Simulation summary

Within the study of doping limits (r2SCAN+rVV10, against HSE06's band edges), BaLaCuTe3 in Cmcm, no. 63 is found to have an n-type Fermi-level pinning position below the conduction band edge of 0.26 eV and an E_pin(p-type) − E_VBM of 0.20 eV.
LiTa3O8 in C2/c was studied in the study of doping limits (r2SCAN, against HSE06's band edges), where its n-type Fermi-level pinning position below the conduction band edge equals 0.02 eV and its E_pin(p-type) − E_VBM equals 2.14 eV.
Tm2OS2 in P21/c, no. 14 was studied in the study of doping limits (r2SCAN, against HSE06's band edges), where its n-type Fermi-level pinning position below the conduction band edge equals 0.01 eV and its E_pin(p-type) − E_VBM equals 0.11 eV.
Within the study of doping limits (r2SCAN+rVV10, against HSE06's band edges), HgCd3S4 in P-43m, no. 215 is found to have an n-type Fermi-level pinning position below the conduction band edge of -0.46 eV.
Cu2CdSnSeS3 in Cm, no. 8 was studied in the study of doping limits (r2SCAN, against HSE06's band edges), where its n-type Fermi-level pinning position below the conduction band edge equals 0.15 eV and its E_pin(p-type) − E_VBM equals 0.24 eV.
fluorite-type RaF2 was studied in the study of doping limits (r2SCAN, against HSE06's band edges), where its n-type Fermi-level pinning position below the conduction band edge equals -0.02 eV and its E_pin(p-type) − E_VBM equals 0.33 eV.
Within the study of doping limits (r2SCAN+rVV10, against HSE06's band edges), Ge3As2P in C2/m is found to have an n-type Fermi-level pinning position below the conduction band edge of 0.12 eV, an E_pin(p-type) − E_VBM of -0.36 eV and a lesser of the p-type doping limit above EV and the n-type doping limit below EC of -0.36 eV.
ErAgTe2 in P-421m, no. 113 was studied in the study of doping limits (r2SCAN, against HSE06's band edges), where its n-type Fermi-level pinning position below the conduction band edge equals 0.65 eV, its E_pin(p-type) − E_VBM equals -0.26 eV and its lesser of the p-type doping limit above EV and the n-type doping limit below EC equals -0.26 eV.
Within the study of doping limits (r2SCAN+rVV10, against HSE06's band edges), ThTi2O6 in C2/m is found to have an n-type Fermi-level pinning position below the conduction band edge of -0.15 eV.
Ba3SrO4 in Pm-3m, no. 221 was studied in the study of doping limits (r2SCAN, against HSE06's band edges), where its n-type Fermi-level pinning position below the conduction band edge equals 0.332 eV and its E_pin(p-type) − E_VBM equals 0.34 eV.
Within the study of doping limits (r2SCAN+rVV10, against HSE06's band edges), ZnHfN2 in P3m1, no. 156 is found to have an n-type Fermi-level pinning position below the conduction band edge of 1.13 eV and an E_pin(p-type) − E_VBM of 1.13 eV.
Within the study of doping limits (r2SCAN, against HSE06's band edges), Ca5Al2Sb6 in Pbam, no. 55 is found to have an n-type Fermi-level pinning position below the conduction band edge of -0.33 eV and an E_pin(p-type) − E_VBM of -0.54 eV.
trirutile ZnSb2O6 was studied in the study of doping limits (r2SCAN, against HSE06's band edges), where its n-type Fermi-level pinning position below the conduction band edge equals -1.44 eV, its E_pin(p-type) − E_VBM equals 1.56 eV and its lesser of the p-type doping limit above EV and the n-type doping limit below EC equals -1.44 eV.
Cu2CdSnSe2S2 in C2, no. 5 was studied in the study of doping limits (r2SCAN+rVV10, against HSE06's band edges), where its n-type Fermi-level pinning position below the conduction band edge equals 0.233 eV and its E_pin(p-type) − E_VBM equals 0.08 eV.
Within the study of doping limits (r2SCAN+rVV10, against HSE06's band edges), Tl2ThSe3 in P21/m is found to have an n-type Fermi-level pinning position below the conduction band edge of 0.58 eV and an E_pin(p-type) − E_VBM of -0.11 eV.
Within the study of doping limits (r2SCAN+rVV10, against HSE06's band edges), BaTeS3 in Pnma is found to have an n-type Fermi-level pinning position below the conduction band edge of 0.42 eV.